Simulation summary

r²SCAN+rVV10 gives cubic YbHg (110) on top of cubic NiSi2 (110) a work of separation of 2.48 J/m^2, a minimum interfacial distance of 2.82 Å and a contact potential difference of -1.47 eV.

r²SCAN+rVV10 gives orthorhombic Y3GaO6 (110) on top of cubic Bi4Ge3O12 (110) a work of separation of 1.40 J/m^2, a minimum interfacial distance of 2.12 Å and an interface dipole potential of -1.34 eV.

r²SCAN+rVV10 gives cubic TmAu (110) on top of tetragonal ZrO2 (001) (remark: this method failed a lab check: work of separation) a work of separation of 1.79 J/m^2.

r²SCAN+rVV10 gives tetragonal Ni3P (110) on top of hexagonal Ba4Ta2O9 (0001) (remark: this method failed a lab check: work of separation) a work of separation of 0.37 J/m^2.

r²SCAN+rVV10 predicts that monoclinic As2Se3 (010) on top of orthorhombic InOF (101) has a work of separation of 0.40 J/m^2, a minimum interfacial distance of 2.74 Å and an interface dipole potential of -0.62 eV.

r²SCAN+rVV10 gives Ag(001) on NiSi(210) (MnP structure) a work of separation of 2.31 J/m^2, a work of adhesion (capped at twice the metal surface energy) of 2.31 J/m^2, a wetting angle of 38 deg and an equilibrium interface separation deq of 1.67 Å.

r²SCAN+rVV10 gives P63/mmc Ta4AlC3(0001) on Pnma SrSnO3(001) (remark: this method failed a lab check: work of separation) a work of separation of 3.64 J/m^2.

r²SCAN+rVV10 predicts that monoclinic SrBi2O4 (100) on top of orthorhombic GeSe (001) has a work of separation of 0.20 J/m^2, a minimum interfacial distance of 3.40 Å and an interface dipole potential of -0.27 eV.

r²SCAN+rVV10 predicts that orthorhombic PbZrO3 (011) on top of trigonal CaMg2As2 (0001) has a work of separation of 1.14 J/m^2, a minimum interfacial distance of 1.89 Å and an interface dipole potential of 0.44 eV.

r²SCAN+rVV10 predicts that tetragonal MgSiAs2 (101) on top of tetragonal AgAlSe2 (101), lattice match 3 has a work of separation of 1.05 J/m^2, a minimum distance across the interface of 2.51 Å and an interface dipole energy of -0.98 eV.

r²SCAN+rVV10 gives tetragonal Pt2Si (101) on top of rhombohedral AlF3 (01-12) (remark: this method failed a lab check: work of separation) a work of separation of 0.31 J/m^2.

r²SCAN+rVV10 predicts that cubic GaP (110) on top of tetragonal CuAlS2 (110), lattice match 3 has a work of separation of 0.56 J/m^2, a minimum distance across the interface of 2.19 Å and an interface dipole energy of -0.11 eV.

r²SCAN+rVV10 predicts that cubic SrTiO3 (100) on top of tetragonal OsAl2 (001) has a work of separation of 2.38 J/m^2, a minimum interfacial distance of 1.81 Å and an interface dipole potential of 0.35 eV.

r²SCAN+rVV10 predicts that Pm-3m LiTl(110) on P3121 Se(10-10) (remark: this method failed a lab check: work of separation) has a work of separation of 1.74 J/m^2.

r²SCAN+rVV10 predicts that monoclinic TaS3 (10-2) on top of cubic LaTe (100) has a work of separation of 1.70 J/m^2, a minimum interfacial distance of 2.75 Å and a contact potential difference of 1.98 eV.

r²SCAN+rVV10 gives cubic Sr3SnO (110) on top of cubic Ir3Ge7 (110) a work of separation of 1.70 J/m^2, a minimum interfacial distance of 2.84 Å and a contact potential difference of -2.86 eV.

r²SCAN+rVV10 predicts that Ag (111)/BaWO4 (101) (remark: this method failed a lab check: a work of adhesion's change between two substrates) has a work of separation of 0.43 J/m^2, a work of adhesion (capped at twice the metal surface energy) of 0.43 J/m^2 and a wetting angle of 131 deg.

r²SCAN+rVV10 gives R-3m YOF(0001) on C2/m Y2Si2O7(110) a work of separation of 1.27 J/m^2, a minimum interfacial distance of 2.23 Å and an interface dipole potential of 0.18 eV.

r²SCAN+rVV10 predicts that TaNiTe2 (2L) (remark: this method failed a lab check: work of separation) has a work of separation of 0.386 J/m^2.

r²SCAN+rVV10 predicts that cubic Bi2Sn2O7 (110) on top of orthorhombic ZrO2 (110) has a work of separation of 1.59 J/m^2, a minimum interfacial distance of 1.98 Å and an interface dipole potential of 0.12 eV.

r²SCAN+rVV10 gives cubic NaBr (100) on top of trigonal Sm2O2S (01-11) a work of separation of 0.33 J/m^2, a minimum interfacial distance of 2.34 Å and an interface dipole potential of -0.14 eV.

r²SCAN+rVV10 gives tetragonal Hf5Te4 (110) on top of hexagonal TiSe (10-10) a work of separation of 0.64 J/m^2, a minimum interfacial distance of 2.63 Å and a contact potential difference of -0.43 eV.

r²SCAN+rVV10 predicts that tetragonal SnO2 (110) on top of orthorhombic GeS (100) has a work of separation of 0.65 J/m^2, a minimum interfacial distance of 1.99 Å and an interface dipole potential of 1.10 eV.

r²SCAN+rVV10 predicts that I4/mmm Bi2O2Se(101) on C2/c LuNbO4(010) has a work of separation of 0.30 J/m^2, a minimum interfacial distance of 2.87 Å and an interface dipole potential of -0.12 eV.